{"compound": "PbMn₂I₆", "space_group": "No. 12", "method": "r2SCAN+U+rVV10", "net moment [μB/atom]": 0.0}
{"compound": "CrNp8S17", "space_group": "C2/m", "method": "r2SCAN", "net moment [μB/atom]": 1.1}